A neutral Si vacancy (site 1 of 9) in ordered Ge0.4375Si0.5625 in Cm, monoclinic (supercell size: 48 atoms) was studied in DFT (r2SCAN) (remark: doubtful: the moment doesn't fit the electron count, so bands are partly filled on this k-mesh), where its total magnetization of the cell equals 0.750 μ_B and its largest on-site spin moment equals 0.197 μ_B.

A neutral N vacancy (site 1 of 3) in PbN3Cl in P21/m, monoclinic (supercell size: 40 atoms) was studied in DFT (r2SCAN), where its total magnetization of the cell equals 1 μ_B and its largest on-site spin moment equals 0.159 μ_B.

In substituting for Zn in BaZnSe2 in P42/m (1 in 8) was studied in r²SCAN+rVV10, where its total magnetization of the cell equals 1 μ_B and its largest on-site spin moment equals 0.184 μ_B.

Neutral Sb on the Ga site (site 3 of 5) in ordered Ga0.625Al0.375Sb in Cm, monoclinic (supercell size: 48 atoms) was studied in DFT (LDA), where its total magnetization of the cell equals 0.080 μ_B and its largest on-site spin moment equals 0.020 μ_B.

Within DFT-PBEsol, substitutional Mn on the Mg site in β-NaFeO2-type magnesium silicon nitride (1/8 substitution) is found to have a total magnetization of the cell of 5 μ_B and a largest on-site spin moment of 3.949 μ_B.

Ti substituting for Al in Mg2AgAlTe4 in I-42m (1 in 5) was studied in SCAN+rVV10, where its total magnetization of the cell equals 1.003 μ_B and its largest on-site spin moment equals 0.957 μ_B.

Within DFT (r2SCAN), substitutional Au on the Pt site (site 2 of 5) in Pt5Ti5Ge3Si2 in R3m, rhombohedral (6.67% Au-doped) (remark: doubtful) is found to have a total magnetization of the cell of 1 μ_B and a largest on-site spin moment of 0.432 μ_B.

Within DFT (r2SCAN), substitutional Te on the S site (next to 1 Ag, 2 Cr and 1 Ti) in TiCrAgS4 in I212121, orthorhombic (1/16 substitution) is found to have a total magnetization of the cell of 12 μ_B and a largest on-site spin moment of 2.918 μ_B.

Within DFT-PBEsol, substitutional Cr on the Cu site in stannite copper zinc germanium sulfide (1/10 substitution) is found to have a total magnetization of the cell of 4.926 μ_B and a largest on-site spin moment of 3.457 μ_B.

A neutral N vacancy (site 3 of 8) in Ga3InSc4N8 in P3m1, trigonal (supercell size: 48 atoms) was studied in DFT-PBEsol (remark: doubtful: the moment doesn't fit the electron count, so bands are partly filled on this k-mesh), where its total magnetization of the cell equals 0.750 μ_B and its largest on-site spin moment equals 0.064 μ_B.

Substitutional Sc on the vanadium site in tetragonal lanthanum vanadate in I41/amd, tetragonal (1/6 substitution) was studied in DFT-PBEsol (remark: doubtful: the moment doesn't fit the electron count, so bands are partly filled on this k-mesh), where its total magnetization of the cell equals 1.333 μ_B and its largest on-site spin moment equals 0.245 μ_B.

Substitutional W on the Ta site in indium tantalate (InTaO4) in C2/m, monoclinic (1/6 substitution) was studied in DFT (r2SCAN), where its total magnetization of the cell equals 1 μ_B.